First-principles data

When AlBNP in P3m1 (+0.8% biaxial strain in the (0001) plane) is calculated with PW91, the computed minimum vertical band gap is 1.328 eV.